First-principles data

crystal	symmetry	system	method	remark	result
tetragonal O3SrTi	-	Ag substituting for Ti, charge -1, spin 1, about C1 symmetry, nucleus: O with 1 Ti at 1.84 Å, 1 Ag at 2.09 Å and 3 Sr at 2.57 to 2.77 Å, 2.09 Å from the atom with the most spin, mean of 3 alike	r2SCAN on HSE06 geometries	some of the distortion may be the host's own	quadrupole coupling eQVzz/h of ¹⁷O -3.71 MHz; net spin on the atom (in its Voronoi cell) 0.147 electrons
monoclinic ZrO2	P21/c	Ti on Zr's site next to interstitial O, charge +1, spin 1/2, about C1 symmetry, nucleus: O with 3 Zr at 2.06 to 2.14 Å and 1 O at 2.27 Å, 2.27 Å from the atom with the most spin	r2SCAN on HSE06 geometries	-	quadrupole coupling eQVzz/h of ¹⁷O -1.49 MHz; net spin on the atom (in its Voronoi cell) 0.145 electrons
polar orthorhombic HfO2	Pca21	Si substituting for Hf neighboring Ti substituting for Hf, charge -3, spin 3/2, about C1 symmetry, nucleus: O with 3 Hf at 2.08 to 2.14 Å, 5.76 Å from the atom with the most spin	r2SCAN on HSE06 geometries	a state with opposed spins is lower; the ground state is unsure; the electron may be partly the host's own	quadrupole coupling eQVzz/h of ¹⁷O -1.37 MHz; net spin on the atom (in its Voronoi cell) 0.047 electrons
α-Al2O3	R-3c	Hg on Al's site, charge 0, spin 1/2, about C1 symmetry, nucleus: O with 3 Al at 1.83 to 1.96 Å and 1 Hg at 2.28 Å, 2.69 Å from the atom with the most spin	r2SCAN on HSE06 geometries	-	quadrupole coupling eQVzz/h of ¹⁷O 1.69 MHz; net spin on the atom (in its Voronoi cell) 0.079 electrons
β-Ga2O3	C2/m	Al on Ga's site next to Mg on Ga's site, charge +1, spin 1, on the Ga site with 6 O at a mean 2.00 Å and the Ga site with 6 O at a mean 2.00 Å, about C1 symmetry, nucleus: O with 2 Ga at 1.86 to 1.87 Å and 1 Al at 1.88 Å, 5.12 Å from the atom with the most spin	r2SCAN on HSE06 geometries	-	quadrupole coupling eQVzz/h of ¹⁷O 5.14 MHz; net spin on the atom (in its Voronoi cell) 0.085 electrons
hafnium zirconium oxide HfZrO4	Pc	Zn substituting for Hf, polar orthorhombic phase, Hf and Zr in alternate (001) planes, charge -1, spin 1/2, about C1 symmetry, nucleus: O with 1 Hf at 2.00 Å, 1 Zr at 2.09 Å and 1 Zn at 2.16 Å, 2.68 Å from the atom with the most spin	r2SCAN on HSE06 geometries	this charge is never the stable one; the sign means little, as η is near 1	quadrupole coupling eQVzz/h of ¹⁷O -1.25 MHz
sinoite (N2OSi2)	-	Ni substituting for Si, charge -2, spin 1, about C1 symmetry, nucleus: O with 1 Si at 1.57 Å and 1 Ni at 1.88 Å, 1.88 Å from the atom with the most spin	r2SCAN on HSE06 geometries	-	quadrupole coupling eQVzz/h of ¹⁷O -2.39 MHz; net spin on the atom (in its Voronoi cell) 0.058 electrons
MgO	Fm-3m	Sc on Mg's site, charge 0, spin 1/2, about D4h symmetry, nucleus: O with 5 Mg at 2.02 to 2.11 Å and 1 Sc at 2.21 Å, 2.21 Å from the atom with the most spin, mean of 4 alike	r2SCAN on HSE06 geometries	a mean over unlike nuclei or directions; another electronic state than HSE06's; not a gapped ground state in this method	quadrupole coupling eQVzz/h of ¹⁷O 0.07 MHz; net spin on the atom (in its Voronoi cell) 0.016 electrons
rutile GeO2	-	Au substituting for Ge, charge 0, spin 1/2, about C2h symmetry, nucleus: O with 3 Ge at 1.88 to 1.90 Å, 4.34 Å from the atom with the most spin, mean of 2 alike	r2SCAN on HSE06 geometries	-	quadrupole coupling eQVzz/h of ¹⁷O 7.93 MHz; net spin on the atom (in its Voronoi cell) 0.005 electrons
rutile TiO2	P42/mnm	Ru on Ti's site, charge +1, spin 3/2, about D2h symmetry, nucleus: O with 3 Ti at 1.95 to 1.97 Å, 3.55 Å from the atom with the most spin, mean of 4 alike	r2SCAN on HSE06 geometries	-	quadrupole coupling eQVzz/h of ¹⁷O 1.38 MHz; net spin on the atom (in its Voronoi cell) 0.006 electrons
cubic O3Y2	-	Ca substituting for Y neighboring Ca substituting for Y, charge -1, spin 1/2, on the Y site with 6 O at a mean 2.28 Å and the Y site with 6 O at a mean 2.28 Å, about C1 symmetry, nucleus: O with 3 Y at 2.24 to 2.27 Å and 1 Ca at 2.38 Å, 2.98 Å from the atom with the most spin	r2SCAN on HSE06 geometries	this charge is never the stable one	quadrupole coupling eQVzz/h of ¹⁷O -1.72 MHz; net spin on the atom (in its Voronoi cell) 0.054 electrons
ZrSiO4	I41/amd	N on O's site next to a vacancy of O, charge +2, spin 1/2, about Cs symmetry, nucleus: O with 1 Si at 1.63 Å and 2 Zr at 2.15 to 2.21 Å, 2.97 Å from the atom with the most spin, mean of 2 alike	DFT-HSE06	the sign means little, as η is near 1	quadrupole coupling eQVzz/h of ¹⁷O -2.61 MHz; field-gradient asymmetry η 0.91